First-principles data

Q: What does HSE06 ΔSCF on r2SCAN+rVV10 geometries give for a surface Hf atom (bonded to 6 O, and to Cl of the adsorbate; 1.2 Å below the adsorbate-free surface's top heavy atom) beside intact adsorbed Cl2 on hydroxylated m-HfO2(001) at a bridging OH coverage of 7.6 nm⁻² (surface concentration Γ = 0.95 nm⁻²) (remark: its lab check passed, but had no case like this; its calibration, in a metal, may not carry over; less sure for a transition metal in a compound)?
A: The E_B(Hf 4f7/2) (adsorbate-free surface E_vac = 0, calibrated to one experimental line) is 21.45 eV.